DFT results

We ran r2SCAN on a substitutional Lu impurity at the Pt site in NiAs-type PtSn (1 of 16 replaced) and found that its density of states within about 0.4 eV of the Fermi energy is 0.398 states/eV per atom. We ran PBEsol on a neutral Co vacancy in HfCo2Al in Fm-3m (32-atom cell) and found that its density of states within about 0.4 eV of the Fermi energy is 0.537 states/eV per atom, its near-E$_F$ spin polarization is 22.31 %, its net magnetic moment of the simulation cell (spin only) is 4.819 μB and its largest on-site spin moment is 0.587 μB. When a substitutional Rh impurity at the Al site in aluminium diboride in P6/mmm (1 of 18 replaced) is calculated with r2SCAN+SOC, the density of states within about 0.4 eV of the Fermi energy is 0.133 states/eV per atom. We ran PBEsol on a substitutional Cu impurity at the Ru site (site 2 of 5) in Ni3 Ru5 in P3m1 (5% Cu substitution) and found that its density of states within about 0.4 eV of the Fermi energy is 1.272 states/eV per atom, its near-E$_F$ spin polarization is -5.38 % and its largest on-site spin moment is 0.184 μB. When Al3 Pt1 Sr1 in Fmm2 is calculated with BLYP, the density of states within about 0.4 eV of the Fermi energy is 0.483 states/eV per atom. When Mo5 V3 in Im$\bar{3}$m is calculated with AM05, the density of states within about 0.4 eV of the Fermi energy is 0.677 states/eV per atom. We ran HSEsol on a substitutional Nb impurity at the Zr site (4-fold site) in Al1 Ni4 Zr5 in P4/m (1 of 15 replaced) and found that its density of states within about 0.4 eV of the Fermi energy is 0.476 states/eV per atom. We ran LDA on a neutral Se vacancy defect (4-fold site) in Co4 Pd1 Se8 in I$\bar{4}$m2 (calculated in a cell of 26 atoms) and found that its density of states within about 0.4 eV of the Fermi energy is 0.719 states/eV per atom. When a neutral Mg vacancy defect in Ir2 Mg2 Si1 in P4/mbm (calculated in a cell of 40 atoms) is calculated with HISS, the density of states within about 0.4 eV of the Fermi energy is 0.238 states/eV per atom. We ran HSE06 on a substitutional Al impurity at the Pt site in Hf1 Mg1 Pt1 Zn1 in F$\bar{4}$3m (25% Al substitution) and found that its density of states within about 0.4 eV of the Fermi energy is 0.263 states/eV per atom. When Hf1 Ir4 Ti1 Zn2 in P4/mmm is calculated with HSE06 (remark: doubtful), the density of states within about 0.4 eV of the Fermi energy is 0.098 states/eV per atom. When Ni1 Ta3 V2 in Cmmm is calculated with r2SCAN+rVV10, the density of states within about 0.4 eV of the Fermi energy is 1.105 states/eV per atom.